{"formula": "gas-phase reaction Ru(dmpd)2 + C6H5OH → Ru(OC6H5)(dmpd) + Hdmpd", "case": "second reactant: a molecular model of a phenolic hydroxyl; surface modeled: an oxidised carbon mask, or a resist; Hdmpd: 2,4-dimethyl-1,3-pentadiene, dmpd: 2,4-dimethylpentadienyl", "xc": "ωB97X-D3(BJ)", "length of the newly formed Ru–O bond in the first product [Å]": 1.89, "BO_Mayer(Ru–O) of the new bond in product 1": 0.65, "Hirshfeld atomic charge of ruthenium in product 1 [e]": 0.44, "length of the new hydrogen–carbon bond in the second reaction product [Å]": 1.10, "Mayer bond index for the H-C bond formed in the second product": 0.96}